Simulation summary

| Compound | Symmetry | System | Theory | Result |
|---|---|---|---|---|
| Zn₃N₂ | Ia3̄, cubic | Zn-site Fe (Fe_Zn), site fraction 1/24 | r2SCAN | net spin moment of the cell 4.074 μB; largest spin moment on one atom 3.222 μB |
| BaAg2InSe4 | I-42m | neutral In vacancy, 32-atom cell, from the pure elements | r2SCAN | formation energy 4.3 eV |
| FrLuS₂ | - | slab model of the (112̄0) surface, ~8 Å thick, indexed on the ordered crystal's axes | r2SCAN | calculated band gap 2.8 eV |
| (100)-oriented UIrSi₃ surface | I4mm, tetragonal | film thickness 6.2 Å | PBEsol | work function 4.2 eV |